Calculated properties

compound  space group  method  formation energy [eV per atom]
Be13Se15  Pmmn  r2SCAN+rVV10  -0.8